DFT results

At the DFT-PBE level, SrPbZrTiO6 [Pm] shows a mean separation ⟨d⟩ between strontium and its 8 closest neighbors of 2.729 Å. At the HSE06@PBE level, a slab cut parallel to the (11-20) plane of Al2GaSb3 (about 9 Å thick ({110} on the underlying cubic axes), with Bi for the outermost Sb) shows a calculated minimum direct band gap of 1.528 eV. At the DFT (LDA) level, a neutral Te vacancy in MoSeTe [P63mc] (24-atom cell, from the pure elements) (remark: doubtful: it includes the strain energy of another functional's geometry) shows a formation enthalpy of 2.92 eV. According to PET-OMAD-S (machine-learned potential), the Mg_Cd^0 defect in CdMg3 [P6_3/mmc, #194] (24-atom cell, Cd-rich) has a formation enthalpy of 0.51 eV.